{"compound": "Ca5Au4Ge (110)", "space_group": "P4/mmm", "system": "film thickness 10.0 Å", "method": "r²SCAN+SOC", "remark": "doubtful: it includes the strain energy of another functional's geometry", "specific surface energy [J m-2]": 0.7}